| Formula | Space group | Method | Elastic tensor component C33 [GPa] | Elastic tensor component C44 [GPa] | Elastic tensor component C66 [GPa] |
|---|---|---|---|---|---|
| C15 ZrFe2 | Fd-3m | optB86b-vdW | 237 | 82.8 | 82.8 |
| half-Heusler BiPdEr | - | PBE0 | 142 | 48.9 | 48.9 |
| cubic perovskite MnTlCl₃ | Pm3̄m | r2SCAN+U+rVV10 | 74.3 | 18.0 | 18.0 |
| NaCl-type LaTe | - | SCAN | 145 | 9.5 | 9.5 |
| chalcopyrite ZnSiP₂ | - | r2SCAN+D4 | 151 | 78.5 | 76.3 |
| PrAlO3 | R-3c | vdW-DF3-opt2 | 409 | 124 | 110 |
| chalcopyrite ZnGeAs₂ | - | RPBE | 86.3 | 45.8 | 44.6 |
| cubic ZrBaO₃ | - | HSE06 | 321 | 92.8 | 92.8 |